DFT results

Ru-for-Al substitution at the (112)[1-10] symmetric tilt grain boundary in the θ phase CuAl2, solute concentration at the boundary of 1 atom/0.83 nm² by RPBE (remark: not checked against measurements; a lower, rearranged form isn't counted; the fracture surfaces are metastable) => Rice-Wang embrittlement energy per solute atom, signed negative for embrittlers and positive for cohesion enhancers, solute at its lowest-energy site on either fracture surface 0.08 eV